First-principles data

When Fe4Pd6ZnAg (No. 139) is calculated with HSE06 hybrid DFT (remark: doubtful: the cell isn't fully relaxed), the density of electronic states g(E) within roughly 0.4 eV on either side of the Fermi level is 0.339 states/eV per atom, the degree of spin polarisation around EF is -47.65 % and the largest local spin magnetic moment μ_spin is 3.717 Bohr magnetons. We ran DFT-LDA on HfZr3Ga4Sb4 (No. 107) and found that its density of electronic states g(E) within roughly 0.4 eV on either side of the Fermi level is 0.645 states/eV per atom. When CaNiC (No. 131) is calculated with r2SCAN meta-GGA, the density of electronic states g(E) within roughly 0.4 eV on either side of the Fermi level is 0.395 states/eV per atom. When LuWO4 (P2/c) (+1.6% biaxial strain in the (010) plane) is calculated with r²SCAN+D3(BJ), the density of electronic states g(E) within roughly 0.4 eV on either side of the Fermi level is 0.426 states/eV per atom, the E_strain is 5.576 meV atom⁻¹ and the average of the two in-plane principal stresses (tension taken as positive) is 4.667 GPa. We ran r²SCAN+SOC on HfZrTi4 (No. 71) and found that its density of electronic states g(E) within roughly 0.4 eV on either side of the Fermi level is 0.967 states/eV per atom. We ran rVV10 on La5YCl6 (No. 8) and found that its density of electronic states g(E) within roughly 0.4 eV on either side of the Fermi level is 0.939 states/eV per atom, its Hill shear modulus is 9.60 GPa, its isotropic Young's modulus in the Voigt–Reuss–Hill (VRH) scheme is 25.35 GPa, its highest phonon frequency at q = 0 for the cell used in the calculation is 241.1 cm⁻¹, its alloy formation enthalpy from the R-3m parent compounds YCl and LaCl is -13.74 meV atom⁻¹ and its VRH Poisson's ratio is 0.320. We ran OFR2 on In2AlGaN3As (No. 8) and found that its density of electronic states g(E) within roughly 0.4 eV on either side of the Fermi level is 0.128 states/eV per atom. We ran GGA-PBEsol on Ca2Ag5AuGa4 (No. 71) and found that its density of electronic states g(E) within roughly 0.4 eV on either side of the Fermi level is 0.360 states/eV per atom, its Hill shear modulus is 35.08 GPa, its isotropic Young's modulus in the Voigt–Reuss–Hill (VRH) scheme is 92.20 GPa, its highest phonon frequency at q = 0 for the cell used in the calculation is 235.2 cm⁻¹, its alloy formation enthalpy from the Cmmm parent compounds CaAg3Ga2 and CaAu3Ga2 is -3.884 meV atom⁻¹ and its VRH Poisson's ratio is 0.314. When NbPd2Al (No. 123) is calculated with SCAN, the density of electronic states g(E) within roughly 0.4 eV on either side of the Fermi level is 0.571 states/eV per atom. We ran HSE06 hybrid DFT on SrZnCdGeSi (No. 5) and found that its density of electronic states g(E) within roughly 0.4 eV on either side of the Fermi level is 0.186 states/eV per atom and its highest phonon frequency at q = 0 for the cell used in the calculation is 347.4 cm⁻¹. We ran WC on BaCaMg6La4 (No. 139) and found that its density of electronic states g(E) within roughly 0.4 eV on either side of the Fermi level is 0.944 states/eV per atom and its alloy formation enthalpy from the P4/mmm parent compounds BaMg3La2 and CaMg3La2 is 1.984 meV atom⁻¹. We ran GGA-PBEsol on Mg2CoO3 (P-3m1) and found that its density of electronic states g(E) within roughly 0.4 eV on either side of the Fermi level is 0.381 states/eV per atom, its degree of spin polarisation around EF is -99.66 %, its highest phonon frequency at q = 0 for the cell used in the calculation is 620.7 cm⁻¹ and its largest local spin magnetic moment μ_spin is 2.557 Bohr magnetons.